formula; space group; case; theory; remark; result; lab value
Ba₂LaHfO₆; C2/m; -; DFT-r2SCAN; -; density of states within about 0.4 eV of the Fermi level 0.897 states/eV per atom; -
TlSnSe₃; P-31m; -; rMS-RPBEl; -; density of states within about 0.2 eV of the Fermi level 0.090 states/eV per atom; -
pyrite-type ZnO₂; -; +1% biaxial strain in (110), no Poisson relaxation; r2SCAN+D4; -; "lowest optical phonon at the zone centre (negative if imaginary) 130.6 cm⁻¹; mean electronic relative permittivity 3.797; long-wavelength refractive index (mean over directions) 1.949"; -
K₂LaYTe₄; P2/m; -; DFT-PBEsol; doubtful; mean electron effective mass 0.49 electron masses; -
CaCdSn; P6₃mc; at the lattice parameters of SrCdSn; DFT-PBEsol; -; density of states within about 0.2 eV of the Fermi level 0.134 states/eV per atom; -
CdSiS₃; R-3; -; DFT-r2SCAN; -; highest zone-centre vibration of the computed cell 448.7 cm⁻¹; -
YLu2Cd3; P-3m1; -; DFT-r2SCAN; -; formation energy -0.4 eV per atom; -
Ba2ZnAu; P3m1; -; DFT-r2SCAN; -; resistivity times mean free path, ρλ (along c) 17.71 10⁻¹⁶ Ω m²; -
RbHSe; P2₁/m; -; EV93; -; calculated band gap 3.3 eV; -
LaAu₂Pb₂; I4/mmm; -; HSEsol; -; calculated band gap 0.0 eV; -
BaIr2Co; R3m; -; DFT-PBEsol; -; "elastic constant C12 118.0 GPa; elastic constant C13 23.06 GPa; elastic constant C33 138.3 GPa; elastic constant C44 13.53 GPa; largest spin moment on one atom 1.481 μB; Poisson's ratio (Hill average) 0.319"; -
RhAsTe; P2₁3; -; DFT-r2SCAN; -; "density 8.496 g/cm³; mean distance to the nearest neighbour 2.553 Å; lattice constant a 6.204 Å; mean distance from the Te site to its 4 nearest neighbours 2.636 Å"; RhAsTe (pyrite type, Pa-3): density 8.66 g/cm³ (298 K, X-ray density)